DFT results

r²SCAN+rVV10 run on Co7Pd [No. 187], neutral vacant Co site (Va(Co)) (site 3 of 3), calculated in a cell of 24 atoms finished: near-Fermi-level density of states (DOS, window half-width ≈ 0.4 eV) = 0.794 states/eV per atom, DOS spin polarization near EF = -68.10 %, total magnetization of the cell = 38.16 μB, largest on-site spin moment = 2.022 μB
GGA-PBEsol run on Ti4AlSiN2 [No. 187], neutral vacant N site (Va(N)), calculated in a cell of 32 atoms finished: near-Fermi-level density of states (DOS, window half-width ≈ 0.4 eV) = 0.516 states/eV per atom
r²SCAN run on NaCl-type scandium monosulfide, Se dopant on a S site (Se(S)), 3.7% Se-doped finished: near-Fermi-level density of states (DOS, window half-width ≈ 0.4 eV) = 0.526 states/eV per atom
r²SCAN+SOC run on Hf5TaAg2 [No. 115] finished: near-Fermi-level density of states (DOS, window half-width ≈ 0.4 eV) = 0.866 states/eV per atom
r²SCAN+D3(BJ) run on SrTcO3 [No. 74], neutral interstitial H (H(i)), calculated in a cell of 30 atoms finished: near-Fermi-level density of states (DOS, window half-width ≈ 0.4 eV) = 0.570 states/eV per atom
r²SCAN run on MgAg2Sn [No. 123] finished: near-Fermi-level density of states (DOS, window half-width ≈ 0.4 eV) = 0.279 states/eV per atom
r²SCAN+D3(BJ)-ATM run on La2CuZn4Ga3 [No. 21], In dopant on a Zn site (In(Zn)) (site 3 of 3), 1 out of 12 finished: near-Fermi-level density of states (DOS, window half-width ≈ 0.4 eV) = 0.395 states/eV per atom
r²SCAN run on Ti3Mo2Si3 [No. 38], Sn dopant on a Si site (Sn(Si)) (site 4 of 4), 8.33% Sn-doped finished: near-Fermi-level density of states (DOS, window half-width ≈ 0.4 eV) = 0.681 states/eV per atom
r²SCAN run on CaSn2 [No. 166], In dopant on a Sn site (In(Sn)) (6-fold site), 25% In-doped finished: near-Fermi-level density of states (DOS, window half-width ≈ 0.4 eV) = 0.352 states/eV per atom
GGA-PBEsol run on YTaN2 [No. 194] finished: near-Fermi-level density of states (DOS, window half-width ≈ 0.4 eV) = 0.055 states/eV per atom
r²SCAN+SOC run on MgTiIrRh [No. 216], neutral vacant Ir site (Va(Ir)), calculated in a cell of 32 atoms finished: near-Fermi-level density of states (DOS, window half-width ≈ 0.4 eV) = 0.316 states/eV per atom
GGA-PBEsol run on TaW2Mo2Si10 [No. 139] finished: near-Fermi-level density of states (DOS, window half-width ≈ 0.4 eV) = 0.174 states/eV per atom